First-principles data

Compound  Space group  System  Theory  Remark  Result
a-In–Ga–Zn–O with cation ratio In:Ga:Zn = 5:1:6  -  O atom (bonded to 2 In and 1 Ga; 3.90 Å from the defect) at interstitial H (charge -1; as H on metal; nearest metals In at 1.8 Å, Ga at 2.2 Å, Zn at 2.6 Å, Zn at 2.7 Å and Ga at 2.9 Å)  r²SCAN  not checked against measurements; a learned potential made the glass; usually not the lowest form at this charge; without the cell's charged background, about 0.2 eV higher per unit of positive charge; with the core hole its sign may differ  initial-state O 1s binding-energy shift (relative to its element's mean in the defect-free film) 0.22 eV; initial-state O 1s binding-energy shift (relative to the same atom without the defect) -0.07 eV
α-cristobalite SiO2(101) with 4.9 single silanols per nm²  -  C atom (in C6H15O6Si; bonded to 2 H, O and C; one of 2 alike) of the adsorbed product of the step O-Si(OEt)3* + O3 → O-Si(OEt)2(OCHMe-OOOH)* (earlier: Si(OEt)4 binds at O-H and loses OEt as EtOH), coverage 0.61 per nm²  r²SCAN ΔSCF on r²SCAN+rVV10 geometries  not checked against measurements; the product may have lower forms  core-level C 1s binding-energy shift (relative to C bonded to 2 H, O and C in gaseous Si(OEt)4) 0.37 eV; initial-state part of the C 1s shift (relative to C bonded to 2 H, O and C in gaseous Si(OEt)4) 0.98 eV; final-state (screening) part of the C 1s shift (relative to C bonded to 2 H, O and C in gaseous Si(OEt)4) -0.61 eV
beta-Si3N4  P63/m  B on Si's site next to Si on N's site, on the N site with 3 Si neighbours at a mean 1.73 Å, net spin 1 μB at charge -1 and 0 μB at charge -2, in a metastable form at charge -2  HSE  one charge is never the lowest (negative U); the same atoms are lower as another defect; such values missed their lab check  relaxation energy (charge -1, from the geometry of charge -2) 0.72 eV; Huang Rhys factor (charge -1, from the geometry of charge -2) 9.5; effective phonon energy (charge -1, along the -1/-2 configuration coordinate) 65 meV; relaxation energy (charge -2, from the geometry of charge -1) 0.72 eV; Huang Rhys factor (charge -2, from the geometry of charge -1) 9.4; effective phonon energy (charge -2, along the -1/-2 configuration coordinate) 65 meV
Si(100)-(2×1), with one Br on each dimer atom  -  one impact of a neutral 35 eV Ar atom, incident along the normal, aimed at a point 0.1 Å from the highest atom, which is Br, on a line that passes 0.10 Å from Br 2.1 Å above the top and 0.70 Å from Si at the top, slab at 0 K  r²SCAN+rVV10 on r²SCAN geometries  not checked against measurements; one trajectory, not a mean  lasting energy change (of the relaxed slab and whatever left it, at rest, over the untouched slab and the free projectile) 1.60 eV
monoclinic HfO2  #14  Sr–Ti defect pair (Sr_Hf–Ti_Hf), charge -1, spin 1/2, about C1 symmetry, nucleus: Hf with 7 O at 2.02 to 2.30 Å, 2.13 Å from the atom with the most spin  HSE  this charge is never the stable one; the isotropic part lacks core polarization  isotropic ¹⁷⁷Hf hyperfine coupling a -11.3 MHz; axial ¹⁷⁷Hf hyperfine coupling b (A∥ = a + 2b) 0.75 MHz
pristine tantalum (110) substrate  -  C atom (in CH3In; bonded to 3 H and In) of reacted InMe3 (split into CH3In (on Ta) and 2 × CH3 (on Ta)), adsorption density 0.81 nm⁻²  r²SCAN on r²SCAN+rVV10 geometries  other products may be lower  Bader charge of C (ground state) -0.35 e
a single W adatom on Cu(111) with Mo in a quarter of its top layer  -  -  GGA-PBEsol  the adatom is metastable, as it's lower once it enters or rearranges the surface; the adatom is partly embedded, or the surface buckles under it; the added element's arrangement is assumed  energy change on exchange with a surface atom -2.198 eV
cubic Y2O3  Ia-3  Al on Y's site next to Ca on Y's site, charge 0, spin 1/2, on the Y site with 6 O at a mean 2.28 Å and the Y site with 6 O at a mean 2.28 Å, about C1 symmetry  DD-PBE0 on HSE06 geometries  a lower, rearranged state exists  net spin on all the Al atoms -0.01 electrons; net spin on all the Ca atoms 0.00 electrons; net spin on all the O atoms 1.03 electrons; net spin on all the Y atoms -0.02 electrons
HfZrO4  #65  interstitial Pd atom  HSE  a lower state may be missing; less sure for a partly filled d or f shell; the host's gap may be too narrow; this method missed its lab check  transition level above valence band (+1/0) 2.93 eV; transition level below conduction band (+1/0) 2.43 eV; transition level above valence band (0/-2) 4.73 eV; transition level below conduction band (0/-2) 0.63 eV
MgO(111) pre-hydroxylated to 13.1 bridging OH per nm², with 6.6 HCl per nm² subsequently adsorbed  -  surface unit cell of 0.92 nm²  rev-vdW-DF2//r²SCAN+rVV10  a rebuilt layer, which a real surface needn't reach  shift of the vacuum level from the unmodified surface (against the potential deep in the slab) 3.77 eV
α-Al2O3  #167  Zn–vacancy defect pair (Zn_Al–V_O), charge 0, spin 1/2, about C1 symmetry, nucleus: Al with 5 O at 1.79 to 1.98 Å, 2.79 Å from the atom with the most spin  HSE  -  quadrupole coupling eQVzz/h of ²⁷Al 6.05 MHz; field-gradient asymmetry η 0.37; net spin on the atom (in its Voronoi cell) 0.082 electrons; net s spin on the atom (in its PAW sphere) 0.003 electrons; net p spin on the atom (in its PAW sphere) 0.008 electrons; net d spin on the atom (in its PAW sphere) 0.006 electrons
a-In–Ga–Zn–O with cation ratio In:Ga:Zn = 10:1:1  -  O atom (bonded to 3 In; 2.97 Å from the defect) at interstitial H (charge -1; as H on metal; nearest metals In at 1.8 Å, Ga at 2.3 Å, In at 2.9 Å, In at 2.9 Å and In at 3.7 Å)  HSE06 on r²SCAN geometries  such values missed their lab check; a learned potential made the glass; usually not the lowest form at this charge  quadrupole coupling C_Q of ¹⁷O 4.72 MHz
W  #229  substitutional Mg (W site) at the mixed-character 1/2⟨111⟩ dislocation with 71° between line and Burgers vector, 1/2⟨111⟩(110) slip system, dislocation line along ⟨111⟩, one defect every 8.2 Å along the dislocation  GGA-PBEsol  -  distance from Mg to its nearest atom (in the bulk) 2.77 Å; Löwdin charge of Mg (in the bulk) 1.20 e
ZnS  #216  Zn-site Cu in the core of the 30° Zn-core Shockley partial, Burgers vector 1/6⟨112⟩, line along ⟨110⟩, glide plane (111), core structure: glide set, unreconstructed, one defect per 15.2 Å of line  HSE06 on r²SCAN geometries  the same calculation in r2SCAN missed its lab check in Si; includes the potential of a charged line, which depends on the cell  binding energy to the dislocation (positive if they attract, charge -1) 1.13 eV
HCOOH* → COOH* + H* on Rh(211) already carrying 9.4 × 10¹⁴ CO/cm²  -  1.07 nm² surface supercell  rev-vdW-DF2  the barrier may be too high, as the path starts above the reactants' lowest state  C-H distance in the transition state (breaking bond) 1.35 Å; magnitude of the transition state's imaginary frequency (rigid slab) 350 cm-1; net Bader charge on the adsorbate in the transition state -0.03 e; zero-point correction to the forward barrier -0.14 eV
the reaction Ni(iPr-amd)2* → Ni(CH3CH(CH3)NC(CH3)NC(CH3)CH3)(iPr-amd)* + H* on Al/Ni-terminated NiAl(110) precovered with 12.2 Al per nm²  -  1.64 nm² cell, iPr-amd: N,N'-diisopropylacetamidinate  optB88-vdW//rev-vdW-DF2  the same calculation in rev-vdW-DF2 missed its lab check on clean surfaces' barriers; the surface itself rearranges  activation barrier from the adsorbed reactant 0.88 eV; energy of the transition state relative to the gas-phase reactant -2.98 eV